Computed values

## bixbyite In2O3 (Ia-3), Hf on In's site next to interstitial F, charge +1, spin 1/2, on the In site with 6 O at a mean 2.19 Å, about C1 symmetry, nucleus: In with 6 O at 2.11 to 2.24 Å, 4.61 Å from the atom with the most spin
PBEsol on HSE06 geometries results
remark: a lower, rearranged state exists
¹¹⁵In nuclear quadrupole coupling constant: 102 MHz
site spin magnetisation (Voronoi-cell integration): 0.002 electrons

## InGaZnO4 (P2/m), nearest-neighbor W_In–Mg_Zn pair, Ga and Zn ordered in rows, charge +1, spin 1, on the In site with 6 O at a mean 2.19 Å, about C1 symmetry, nucleus: In with 6 O at 2.15 to 2.23 Å, 3.32 Å from the atom with the most spin
r2SCAN on HSE06 geometries results
remark: sensitive to the k-mesh
¹¹⁵In nuclear quadrupole coupling constant: 142 MHz
site spin magnetisation (Voronoi-cell integration): 0.022 electrons